Calculated properties

formula & space group & theory & result & experiment \\
\hline
B11 ZrAg & P4/nmm & rev-vdW-DF2 & lattice constant a 3.473 Å; lattice constant c 6.574 Å & a = 3.47 Å (TiCu type (B11)) \\
GdPd3 & Pm-3m & optB88-vdW & lattice constant a 4.139 Å & a = 4.085 Å (304 K, X-ray diffraction) \\